DFT results

When the (010) face of BeV₂₀Si₄C₇ (Cmm2, #35) is calculated with r2SCAN, the work function is 4.74 eV.

When the (101) surface of WGe2 (I4/mmm) is calculated with r2SCAN, the work function is 4.93 eV.

We ran r²SCAN+rVV10 on the (021) face of ScTe₅ (Cmcm, #63) and found that its work function is 5.29 eV.

When the (100) face of Zr₄ScN₄ (I4/m, #87) is calculated with r2SCAN, the work function is 2.74 eV.

We ran r2SCAN on the (110) face of half-Heusler SnRhTa and found that its work function is 4.40 eV.

We ran r2SCAN on the (110) face of ReW₂Ti (F-43m, #216) and found that its work function is 4.71 eV.

We ran r2SCAN on the (001) face of Au₃Pd₇Mn₂ (Fmmm, #69) and found that its work function is 5.03 eV.

As measured, TaB2 (P6/mmm) has a work function of 4.06 eV (extrapolated to 0 K from linear high-temperature dependence). When the (11-22) surface of AlB2-type TaB2 (P6/mmm) is calculated with LDA, the work function is 4.61 eV.

When the (101) face of Fe₄Cr (Fmmm, #69) is calculated with r2SCAN, the work function is 3.94 eV.

We ran r²SCAN+rVV10 on the (0001) surface of BiSb2Te4 (R-3m) and found that its work function is 4.38 eV.

We ran r2SCAN on the (001) face of Au₂La₅ (C2/c, #15) and found that its work function is 2.95 eV.

When the (201) face of Ta₃TiC₄ (Cmmm, #65) is calculated with r2SCAN, the work function is 3.54 eV.